Computed values

r2SCAN run on Fe4 Hf3 Ta1(110) surface (space group P4/mmm, No. 123), thickness t = 10.9 Å finished: electronic density of states near the Fermi level (within about 0.2 eV) = 0.642 states/eV per atom, degree of spin polarisation around EF = -4.08 %, largest local magnetic moment (spin contribution) = 2.345 μB
r2SCAN+SOC run on PtTa2S4Se2 (space group C2/m), sheet, 2 layers finished: electronic density of states near the Fermi level (within about 0.2 eV) = 0.152 states/eV per atom